Computed values

Q: What does DD-PBE0 give for N on O's site in amorphous InGaZnO4 of low density (4.75 g/cm³) (at an O site originally bonded to Ga at 1.83 Å, Zn at 2.00 Å, In at 2.06 Å, Fermi level at the conduction band minimum, against ½N2 and ½O2) (remark: a learned potential made the glass; not checked against measurements, and a related check on crystals missed; one site in one model)?
A: The formation energy (charge +1) is 6.49 eV and the formation energy (charge -1) is 3.35 eV.

Q: What does r2SCAN+rVV10//rev-vdW-DF2 give for CH<sub>3</sub>CNHCH<sub>3</sub>/Ru(0001) (remark: the same calculation in rev-vdW-DF2 missed its lab check)?
A: The formation energy (against CH4(g), NH3(g) and H2(g)) is 1.82 eV.